Computed values

1. Co2InSnO6 [#146]: r²SCAN+U Co RMS displacement per axis at 0 K 0.037 angstrom, In RMS displacement per axis at 0 K 0.032 angstrom, Sn RMS displacement per axis at 0 K 0.030 angstrom, O RMS displacement per axis at 0 K 0.052 angstrom
2. Dy3Ni6Ga2 [#229]: r²SCAN Dy RMS displacement per axis at 0 K 0.033 angstrom, Ni RMS displacement per axis at 0 K 0.044 angstrom, Ga RMS displacement per axis at 0 K 0.041 angstrom
3. Mg4MnO5 [#12]: r²SCAN+U Mg RMS displacement per axis at 0 K 0.048 angstrom, Mn RMS displacement per axis at 0 K 0.040 angstrom, O RMS displacement per axis at 0 K 0.052 angstrom
4. Sr6N2Te3 [#167]: r²SCAN+rVV10 Sr RMS displacement per axis at 0 K 0.044 angstrom, N RMS displacement per axis at 0 K 0.063 angstrom, Te RMS displacement per axis at 0 K 0.041 angstrom
5. LaMg2H7 [#92]: r²SCAN La RMS displacement per axis at 0 K 0.034 angstrom, Mg RMS displacement per axis at 0 K 0.058 angstrom, H RMS displacement per axis at 0 K 0.139 angstrom
6. simmonsite (Na2LiAlF6): r²SCAN Na RMS displacement per axis at 0 K 0.068 angstrom, Li RMS displacement per axis at 0 K 0.087 angstrom, Al RMS displacement per axis at 0 K 0.045 angstrom, F RMS displacement per axis at 0 K 0.063 angstrom
7. Cs3Ho2Br9 [#167]: r²SCAN+rVV10 Cs RMS displacement per axis at 0 K 0.054 angstrom, Ho RMS displacement per axis at 0 K 0.039 angstrom, Br RMS displacement per axis at 0 K 0.056 angstrom
8. Y2Te3 [Fddd]: r²SCAN+rVV10 Y RMS displacement per axis at 0 K 0.042 angstrom, Te RMS displacement per axis at 0 K 0.040 angstrom
9. AsO2 [#62]: r²SCAN+rVV10 As RMS displacement per axis at 0 K 0.040 angstrom, O RMS displacement per axis at 0 K 0.062 angstrom
10. Al3BC3 [P63cm]: r²SCAN Al RMS displacement per axis at 0 K 0.046 angstrom, B RMS displacement per axis at 0 K 0.056 angstrom, C RMS displacement per axis at 0 K 0.052 angstrom
11. perovskite CeScO3: r²SCAN+U Ce RMS displacement per axis at 0 K 0.034 angstrom, Sc RMS displacement per axis at 0 K 0.039 angstrom, O RMS displacement per axis at 0 K 0.059 angstrom
12. CoTe6O13 [#2]: r²SCAN+U Co RMS displacement per axis at 0 K 0.043 angstrom, Te RMS displacement per axis at 0 K 0.035 angstrom, O RMS displacement per axis at 0 K 0.062 angstrom
13. Ba2Cd2As3 [#12]: r²SCAN+rVV10 Ba RMS displacement per axis at 0 K 0.040 angstrom, Cd RMS displacement per axis at 0 K 0.044 angstrom, As RMS displacement per axis at 0 K 0.044 angstrom
14. BaFe3(PO4)3 [#74]: r²SCAN+U Ba RMS displacement per axis at 0 K 0.038 angstrom, Fe RMS displacement per axis at 0 K 0.042 angstrom, P RMS displacement per axis at 0 K 0.039 angstrom, O RMS displacement per axis at 0 K 0.056 angstrom
15. Cs4PaO2(CO3)3 [#15]: r²SCAN Cs RMS displacement per axis at 0 K 0.050 angstrom, Pa RMS displacement per axis at 0 K 0.034 angstrom, C RMS displacement per axis at 0 K 0.060 angstrom, O RMS displacement per axis at 0 K 0.075 angstrom
16. zincochromite (ZnCr2O4): r²SCAN+U Zn RMS displacement per axis at 0 K 0.039 angstrom, Cr RMS displacement per axis at 0 K 0.035 angstrom, O RMS displacement per axis at 0 K 0.049 angstrom